Simulation summary

GaBP2 (P-4m2), on the lattice of AlBP2; RPBE+D3; lowest optical phonon frequency at Γ (imaginary shown as negative): 167.8 1/cm
t-tellurium, +1.2% uniaxial strain parallel to [1-100]; PBEsol; lowest optical phonon frequency at Γ (imaginary shown as negative): 80.27 1/cm
L12 TiAl3 (Pm-3m); PBE; lowest optical phonon frequency at Γ (imaginary shown as negative): 252.9 1/cm
rutile magnesium fluoride, -4.5% uniaxial strain parallel to [100]; PBEsol; lowest optical phonon frequency at Γ (imaginary shown as negative): 89.21 1/cm; mean electronic dielectric constant ε_∞: 2.006 [measured: unstrained MgF2 (rutile, P42/mnm): electronic permittivity 1.9]
Ti₄TeO₃ (P-6m2); SevenNet-0 (machine-learned potential); lowest optical phonon frequency at Γ (imaginary shown as negative): 55.44 1/cm
Ge₃Si (P6₃mc); Tersoff (force field); lowest optical phonon frequency at Γ (imaginary shown as negative): 73.74 1/cm
β-silicon nitride (P6₃/m); non-SCC DFTB (tight binding); lowest optical phonon frequency at Γ (imaginary shown as negative): 133.0 1/cm
ZrO2 (Pbcn); rigid-ion Morse (force field); lowest optical phonon frequency at Γ (imaginary shown as negative): 181.5 1/cm
CdIn₂SnO₆ (P-6m2); MACE-MPA-0 (machine-learned potential); lowest optical phonon frequency at Γ (imaginary shown as negative): -151.5 1/cm
InGaS₂ (R3m); SevenNet-l3i5+D3(BJ) (machine-learned potential); lowest optical phonon frequency at Γ (imaginary shown as negative): 45.14 1/cm
WMo₃ (P2/m); PET-OMat-S (machine-learned potential); lowest optical phonon frequency at Γ (imaginary shown as negative): 133.6 1/cm
TiPtS₂Se₂ (P2/m); PBE+D3(BJ); lowest optical phonon frequency at Γ (imaginary shown as negative): -199.5 1/cm
Cd₈S₅Se₃ (P3m1); PBEsol; lowest optical phonon frequency at Γ (imaginary shown as negative): 18.11 1/cm
WIr₃ (Pm-3m); PBEsol; lowest optical phonon frequency at Γ (imaginary shown as negative): 112.2 1/cm
HgAs₂O₆ (P-31m); PBE; lowest optical phonon frequency at Γ (imaginary shown as negative): 88.81 1/cm
actinium dihydride (Fm-3m); SevenNet-l3i5 (machine-learned potential); lowest optical phonon frequency at Γ (imaginary shown as negative): 703.7 1/cm
indium(III) telluride, sheet; PBE+D3(BJ); lowest optical phonon frequency at Γ (imaginary shown as negative): -47.67 1/cm
hcp lead (P6₃/mmc); PBE; lowest optical phonon frequency at Γ (imaginary shown as negative): 22.78 1/cm
NaMg14Ta (P-6m2); MACE-MPA-0 (machine-learned potential); lowest optical phonon frequency at Γ (imaginary shown as negative): 67.41 1/cm
Cd₃F₂Br₂Cl₂ (Fmmm), -1% uniaxial strain parallel to [010]; PBEsol; lowest optical phonon frequency at Γ (imaginary shown as negative): -37.45 1/cm; mean electronic dielectric constant ε_∞: 3.158
TaNb₃N₄ (Pmmm); MACE-MPA-0 (machine-learned potential); lowest optical phonon frequency at Γ (imaginary shown as negative): -162.5 1/cm
L10 TiGa (P4/mmm), biaxial ε_∥ = +2.4%, (001) plane; PBE; lowest optical phonon frequency at Γ (imaginary shown as negative): 163.1 1/cm
TiSi7C8 (P3m1); LDA; lowest optical phonon frequency at Γ (imaginary shown as negative): 63.23 1/cm; mean electronic dielectric constant ε_∞: 8.574; long-wavelength refractive index n_∞ averaged over polarisation directions: 2.928
GeScSbSe₄ (I-4m2); PET-OMAD-S (machine-learned potential); lowest optical phonon frequency at Γ (imaginary shown as negative): -98.78 1/cm
Hf₃NbN₄ (Cmmm); PET-OMAD-S (machine-learned potential); lowest optical phonon frequency at Γ (imaginary shown as negative): 29.90 1/cm
TiNbAl₂ (Pmmm), in the unit cell of TiWAl₂; PBEsol; lowest optical phonon frequency at Γ (imaginary shown as negative): 110.5 1/cm
VRuSi (F-43m); PBEsol; lowest optical phonon frequency at Γ (imaginary shown as negative): 211.2 1/cm
hexagonal close-packed ruthenium; PW91; lowest optical phonon frequency at Γ (imaginary shown as negative): 189.4 1/cm
Sb₂SeTe₂, sheet; PET-MAD-S 1.6 (machine-learned potential); lowest optical phonon frequency at Γ (imaginary shown as negative): 51.38 1/cm
K₃Ta₂NbO₉ (P-3m1); SevenNet-l3i5 (machine-learned potential); lowest optical phonon frequency at Γ (imaginary shown as negative): -128.7 1/cm
AgNi₂Sn (Pmm2); MACE-MPA-0 (machine-learned potential); lowest optical phonon frequency at Γ (imaginary shown as negative): 68.79 1/cm
HfMoO₄F₂ (Pmmm); PET-OMAD-S (machine-learned potential); lowest optical phonon frequency at Γ (imaginary shown as negative): -277.8 1/cm